DFT results

formula	case	functional	remark	result
gas-phase oxidative addition NbCp(CO)3 + SiH4 → NbH(SiH3)Cp(CO)3	-	PBE0-D3(BJ)//ωB97X-D3(BJ)	the same calculation in ωB97M-V missed its lab check on transition metals' reaction enthalpies	enthalpy change of the reaction at 298 K -111.6 kJ/mol
gas-phase reaction InH2(CF3) → InH + CHF3	-	PBE0-D3(BJ)	not checked against measurements	reaction enthalpy ΔHr at T = 298 K -31.6 kJ/mol; ΔS(298 K, 1 bar) for the reaction 111 J/(mol K)
gas-phase reaction WOCl2 → WCl2 + O	-	r2SCAN-D4//PBE0-D3(BJ)	not checked against measurements; a ground state's spin is unsure	reaction enthalpy ΔrH at T = 298 K 748.9 kJ/mol
the gas-phase ligand exchange TiI4 + Al(C2H5)3 → Ti(C2H5)I3 + Al(C2H5)2I	-	r2SCAN-D4//ωB97X-D3(BJ)	not checked against measurements	enthalpy change of the reaction at 298 K -15.6 kJ/mol
gas-phase silylation reaction InCl3 + SiH2Cl2 → In(SiHCl2)Cl2 + HCl	-	PBE0-D3(BJ)//ωB97X-D3(BJ)	not checked against measurements	enthalpy change of the reaction at 298 K 58.5 kJ/mol
gas-phase ligand exchange NiCp2 + AlH3 → NiHCp + AlH2Cp	-	PW6B95-D3(BJ)//ωB97X-D3(BJ)	not checked against measurements	enthalpy change of the reaction at 298 K 81.7 kJ/mol
gas-phase proton-transfer reaction ZrCl4 + HCOOH → Zr(HCOO)Cl3 + HCl	-	PW6B95-D3(BJ)//ωB97X-D3(BJ)	the same calculation in ωB97M-V missed its lab check on transition metals' reaction enthalpies	enthalpy change of the reaction at 298 K 3.9 kJ/mol
gas-phase reaction SiPh(OMe)3 → SiHPh(OMe)2 + HCHO	-	ωB97M(2)//PBE0-D3(BJ)	not checked against measurements	reaction enthalpy ΔHr at T = 298 K 203.0 kJ/mol
gas-phase reaction Zn(C2H5)I → Zn(C2H5) + I	-	ωB97M(2)//PBE0-D3(BJ)	not checked against measurements	reaction enthalpy ΔrH at T = 298 K 338.1 kJ/mol
ligand-exchange pathway from SiHCl3 + AlCl3 to SiCl4 + AlHCl2 in the gas phase	-	ωB97M-V//ωB97X-D3(BJ)	not checked against measurements	enthalpy change of the reaction at 298 K 56.2 kJ/mol; reaction Gibbs energy ΔrG at 100 °C and 1 bar 59.0 kJ/mol; reaction Gibbs energy ΔrG at 200 °C and 1 bar 59.6 kJ/mol; reaction Gibbs energy ΔrG at 300 °C and 1 bar 60.1 kJ/mol; reaction Gibbs energy ΔrG at 400 °C and 1 bar 60.6 kJ/mol
gas-phase reaction Pb(OMe)2 → PbH(OMe) + HCHO	-	r2SCAN-D4//PBE0-D3(BJ)	not checked against measurements	reaction enthalpy ΔHr at T = 298 K 158.0 kJ/mol
gas-phase reaction AlCpCl2 → AlCpCl + Cl	-	CCSD(T)//PBE0-D3(BJ)	not checked against measurements	reaction enthalpy ΔrH at T = 298 K 468.3 kJ/mol
gas-phase reaction SeH(NHMe) → Se + MeNH2	-	r2SCAN-D4//PBE0-D3(BJ)	not checked against measurements	reaction enthalpy ΔHr at T = 298 K 126.9 kJ/mol
gas-phase reaction Zr(MeCp)2Me(OMe) + HF → Zr(MeCp)MeF(OMe) + MeCpH	-	PBE0-D3(BJ)	not checked against measurements	reaction enthalpy ΔHr at T = 298 K -28.9 kJ/mol; ΔS(298 K, 1 bar) for the reaction 69 J/(mol K)
gas-phase reaction GeH3(SiMe3) → GeH2 + SiHMe3	-	PBE0-D3(BJ)	not checked against measurements	reaction enthalpy ΔHr at T = 298 K 178.1 kJ/mol; ΔS(298 K, 1 bar) for the reaction 149 J/(mol K)
gas-phase reaction AlH(CH3)I → AlH(CH3) + I	-	rev-vdW-DF2//PBE0-D3(BJ)	not checked against measurements	reaction enthalpy ΔrH at T = 298 K 340.4 kJ/mol
gas-phase reaction AlH(CH3)2 → AlH(CH3) + CH3	-	optB88-vdW//PBE0-D3(BJ)	not checked against measurements	reaction enthalpy ΔrH at T = 298 K 326.2 kJ/mol
the gas-phase reaction As(OMe)3 + H2O → As(OH)(OMe)2 + MeOH	-	ωB97M(2)//PBE0-D3(BJ)	not checked against measurements	reaction enthalpy ΔHr at T = 298 K 1.4 kJ/mol
gas-phase protolysis Ir(C2H4)2Cp + HCOOH → Ir(C2H4)2(HCOO) + CpH	-	r2SCAN-D4//ωB97X-D3(BJ)	the same calculation in ωB97M-V missed its lab check on transition metals' reaction enthalpies	enthalpy change of the reaction at 298 K 84.3 kJ/mol
gas-phase reaction BH2N(CH3)2 → CH3NCH2 + BH3	-	optB88-vdW//PBE0-D3(BJ)	not checked against measurements	reaction enthalpy ΔrH at T = 298 K 252.8 kJ/mol
gas-phase reaction HfCpEt3 → HfCpHEt2 + C2H4	-	ωB97M(2)//PBE0-D3(BJ)	not checked against measurements	reaction enthalpy ΔHr at T = 298 K 112.7 kJ/mol
gas-phase reaction RhF3 → RhF2 + F	-	r2SCAN+rVV10//PBE0-D3(BJ)	not checked against measurements	reaction enthalpy ΔrH at T = 298 K 305.3 kJ/mol
vapor-phase ligand-transfer reaction Ir(acac)(CO)2 + BH3 → IrH(CO)2 + BH2OC(CH3)(CHC(CH3)(O))	acac: acetylacetonate	r2SCAN-D4//ωB97X-D3(BJ)	not checked against measurements	enthalpy change of the reaction at 298 K 12.9 kJ/mol
homogeneous gas-phase ligand metathesis HfI4 + SiH3N(CH3)2 → Hf(N(CH3)2)I3 + SiH3I	-	r2SCAN-D4//ωB97X-D3(BJ)	not checked against measurements	enthalpy change of the reaction at 298 K 11.5 kJ/mol
gas-phase reaction WOCl4 + SiH3N(CH3)2 → WO(N(CH3)2)Cl3 + SiH3Cl	-	ωB97M-V//ωB97X-D3(BJ)	not checked against measurements	enthalpy change of the reaction at 298 K -69.2 kJ/mol; reaction Gibbs energy ΔrG at 100 °C and 1 bar -68.0 kJ/mol; reaction Gibbs energy ΔrG at 200 °C and 1 bar -67.2 kJ/mol; reaction Gibbs energy ΔrG at 300 °C and 1 bar -66.3 kJ/mol; reaction Gibbs energy ΔrG at 400 °C and 1 bar -65.3 kJ/mol
gas-phase reaction Sn(iPr)(NMe2)3 + NH3 → Sn(NH2)(NMe2)3 + C3H8	-	r2SCAN-D4//PBE0-D3(BJ)	not checked against measurements	reaction enthalpy ΔHr at T = 298 K -24.5 kJ/mol
gas-phase reaction SiH3Me + NH3 → SiH3(NH2) + CH4	-	ωB97M(2)//PBE0-D3(BJ)	-	reaction enthalpy ΔHr at T = 298 K -47.4 kJ/mol
the gas-phase reaction SnH3(OMe) → SnH4 + HCHO	-	r2SCAN-D4//PBE0-D3(BJ)	not checked against measurements	reaction enthalpy ΔHr at T = 298 K 104.8 kJ/mol
gas-phase reaction As(OiPr)3 → AsH(OiPr)2 + Me2CO	-	r2SCAN-D4//PBE0-D3(BJ)	not checked against measurements	reaction enthalpy ΔHr at T = 298 K 95.3 kJ/mol
the gas-phase reaction SiH2Br2 → SiBr2 + H2	-	ωB97M(2)//PBE0-D3(BJ)	-	reaction enthalpy ΔHr at T = 298 K 141.2 kJ/mol
the gas-phase reaction GaH2(vinyl) → GaH + C2H4	-	ωB97M(2)//PBE0-D3(BJ)	not checked against measurements	reaction enthalpy ΔHr at T = 298 K 63.1 kJ/mol
the gas-phase reaction Ru(CO)4 → Ru(CO)3 + CO	-	rev-vdW-DF2//PBE0-D3(BJ)	not checked against measurements	reaction enthalpy ΔrH at T = 298 K 180.9 kJ/mol